r²SCAN+rVV10 run on hexagonal Sr5Bi3 (P6_3/mcm, no. 193) finished: magnetisation = 0.037 T, spin polarisation at Fermi level = 27 %
DFT-r2SCAN run on tetragonal MnFeCo2 (P4/mmm, no. 123) finished: field gradient Vzz (Mn) = 0.05 ×10²¹ V/m², field gradient's asymmetry (Mn) = 0.00, quadrupole coupling size (Mn) = 0.366 MHz, highest NQR line (Mn) = 0.110 MHz, field gradient Vzz (Fe) = 0.79 ×10²¹ V/m², field gradient's asymmetry (Fe) = 0.00
r²SCAN+rVV10 run on K2InSb (Pbcm) finished: quadrupole coupling size (Sb) = 256 MHz, highest NQR line (Sb) = 75.1 MHz
DFT-r2SCAN run on monoclinic KOH·H2O (P2_1/c, no. 14) finished: electrons per atom (filled shells, K 3p) = 6.0, band centre from the valence band top (filled shells, K 3p) = -11.48 eV, electrons per atom (filled shells, O 2p) = 5.1, band centre from the valence band top (filled shells, O 2p) = -2.20 eV, electrons per atom (filled shells, H 1s) = 0.4, band centre from the valence band top (filled shells, H 1s) = -5.78 eV
DFT-r2SCAN run on tetragonal In8Sb (I4/mmm, no. 139) finished: width of hyperbolic range = 0.00 eV, mean interband ε2 from 800 to 2500 nm = 71
DFT-r2SCAN run on tetragonal Sc5RhCu4 (P4/mmm, no. 123) finished: states at the Fermi level = 0.61 per eV per atom
DFT-r2SCAN run on tetragonal Al8Ge (I4/mmm, no. 139) finished: interband ε2 (0.5 eV) = 214, interband ε2 (0.75 eV) = 104, interband ε2 (1 eV) = 68, interband ε2 (1.25 eV) = 38, interband ε2 (1.5 eV) = 37, interband ε2 (2 eV) = 30
DFT-r2SCAN run on orthorhombic HfTi2Al3 (Cmmm, no. 65) finished: volume = 17.0 Å³/atom
DFT-r2SCAN run on CuIrF6 (P-1) finished: hole mass (at 24° from the normal to the ab plane) = 3.0 m_e, hole mass (at 9° from the normal to the bc plane) = 5.2 m_e, hole mass (at 24° from b) = 6.7 m_e
DFT-r2SCAN run on orthorhombic La2YAl3 (Cmmm, no. 65) finished: absorption of a small sphere in water (400 to 700 nm) = 13 μm²/μm³, absorption of a small sphere in water (700 to 1350 nm) = 3.0 μm²/μm³
r²SCAN+rVV10 run on rhombohedral Rb3Sc3NpS8 (R-3m, no. 166) finished: field gradient Vzz (Rb) = -7.44 ×10²¹ V/m², field gradient's asymmetry (Rb) = 0.65, quadrupole coupling size (Rb) = 24.0 MHz, highest NQR line (Rb) = 12.8 MHz, field gradient Vzz (Sc) = 0.46 ×10²¹ V/m², field gradient's asymmetry (Sc) = 0.93
r²SCAN+U shifted to the HSE06 gap run on triclinic Co3(P2O7)2 (P-1, no. 2) finished: theoretical onset above band gap = 0.01 eV, onset of direct absorption at 10 per μm = 2.15 eV, efficiency of an ideal solar cell 0.5 μm thick by direct absorption = 24.9 %
r²SCAN+rVV10 run on Ge(NH2)2F2 (C2/m) finished: electrons per atom (filled shells, Ge 4s) = 0.7, band centre from the valence band top (filled shells, Ge 4s) = -8.25 eV, electrons per atom (filled shells, Ge 4p) = 1.1, band centre from the valence band top (filled shells, Ge 4p) = -4.71 eV, electrons per atom (filled shells, N 2p) = 4.3, band centre from the valence band top (filled shells, N 2p) = -4.33 eV
DFT-r2SCAN run on Ca2Pd3Ge (R-3m) finished: nearest neighbours (Pd–Ge) = 2.62 Å, nearest neighbours (Ca–Pd) = 3.01 Å
DFT-r2SCAN run on orthorhombic Ta2Nb3Al (Cmmm, no. 65) finished: mean Bader basin volume (Ta) = 18.7 Å³, mean Bader basin volume (Nb) = 17.6 Å³, mean Bader basin volume (Al) = 15.7 Å³
r²SCAN+rVV10 run on monoclinic CH6MnN10 (P2_1/c, no. 14) finished: elastic constant (C11) = 47.8 GPa, elastic constant (C12) = 16.0 GPa, elastic constant (C13) = 17.4 GPa, elastic constant (C22) = 24.7 GPa, elastic constant (C23) = 16.0 GPa, elastic constant (C33) = 38.5 GPa